{"compound": "MgN3Re", "space_group": "Aem2, No. 39", "method": "hybrid DFT (HSE06)", "theoretical energy band gap [eV]": 1.6}
{"compound": "O4ThV(041) surface", "space_group": "Cmc21, No. 36", "method": "DFT (r2SCAN)", "γ_surf [J/m^2]": 1.0}
{"compound": "Au5BO4", "space_group": "P1, No. 1", "method": "DFT (r2SCAN)", "mean atomic volume [Å³ per atom]": 15}
{"compound": "BaTe4Ti2(111) surface", "space_group": "P2/m, No. 10", "method": "r²SCAN+rVV10", "ionization potential (IP) [eV]": 4.2}